Crystal & Case & Method & Remark & Result \\
\hline
glassy InGaZnO4 & O atom (bonded to 4 In; 3.64 Å from the defect) at an O vacancy (charge +2; the missing O was bonded to 1 In, 1 Ga and 1 Zn; nearest metals In at 2.1 Å, Ga at 2.3 Å, Zn at 2.4 Å, In at 3.0 Å and In at 3.4 Å) & HSE06 on r2SCAN geometries & such values missed their lab check; a learned potential made the glass & oxygen-17 quadrupolar coupling C_Q -3.08 MHz \\
glassy In2O3 & O atom (bonded to 3 In; 3.26 Å from the defect) at an O vacancy holding two H (charge 0; as two H on metals; the missing O was bonded to 4 In; nearest metals In at 2.0 Å, In at 2.2 Å, In at 2.3 Å, In at 2.6 Å and In at 3.7 Å) & LAK on r2SCAN geometries & such values missed their lab check; a learned potential made the glass & oxygen-17 quadrupolar coupling C_Q 4.32 MHz \\
a-InGaO (In:Ga = 1:1) & O atom (bonded to 3 In; 3.26 Å from the defect) at interstitial H (charge -1; as a hydroxyl; nearest metals In at 2.7 Å, In at 2.7 Å, Ga at 2.9 Å, In at 3.0 Å and In at 3.0 Å) & LAK on r2SCAN geometries & such values missed their lab check; a learned potential made the glass; metals trap two of the electrons, and in HSE06 such forms are almost never as stable as charge +1 & oxygen-17 quadrupolar coupling C_Q 4.29 MHz \\
amorphous In-Ga-Zn oxide (In:Ga:Zn = 3:1:1) & O atom (bonded to 3 In and 1 Zn at 1.97 to 2.51 Å), defect-free, quenched sample 1 & DFT-r2SCAN & such values missed their lab check; a learned potential made the glass; the sign means little, as η is near 1 & oxygen-17 quadrupolar coupling C_Q 2.41 MHz; quadrupolar asymmetry 0.94 \\